Simulation summary

Calculations on Be_Ga-Hf_Ga in monoclinic Ga2O3 (charge 0, at a 6-fold site of Ga and a 4-fold site of Ga, C1 symmetry, atom: the defect's Be, with 4 O as neighbours) with r2SCAN yield an Einstein frequency along the stiffest axis (all other atoms fixed) of 686 cm^-1, a second-highest vibrational wavenumber from the single-atom partial Hessian (all other atoms frozen) of 572 cm^-1 and a lowest principal Einstein frequency of the atom with the rest of the lattice held fixed of 503 cm^-1.